| crystal | case | theory | remark | relative energy of the final state (zero: separated neutral dangling bond and H2S gas molecule) [eV] |
|---|---|---|---|---|
| SiO2 on biaxially strained Si0.75Ge0.25(110) (in-plane lattice constant of Si) | Si dangling bond (backed by three Si, a centre of the Pb family) near the interface, 0.9 Å into the Si0.75Ge0.25 from interface 1, total charge 0, reaction: Si• + H2S → Si-SH + H | r2SCAN+rVV10 | one path at one site in one model; the bonds that change differ from those named; the released atom ends up bonded, not free; the products have a lower arrangement; not checked against measurements | 0.08 |